Simulation summary

triclinic C26H18N6O12 (space group P-1)
functional: r2SCAN+rVV10
mean Bader basin volume (C): 9.5 Å³
mean Bader basin volume (H): 5.2 Å³
mean Bader basin volume (O): 16.7 Å³
mean Bader basin volume (N): 8.8 Å³

monoclinic CsCuCrTe2Se (space group P21/m)
functional: r2SCAN+rVV10
mean Bader basin volume (Cs): 37.3 Å³
mean Bader basin volume (Cu): 14.1 Å³
mean Bader basin volume (Cr): 11.6 Å³
mean Bader basin volume (Te): 37.4 Å³
mean Bader basin volume (Se): 32.2 Å³